We ran BLYP on SmBiW2O9 [Pnma] and found that its formation energy is -2.5 eV per atom.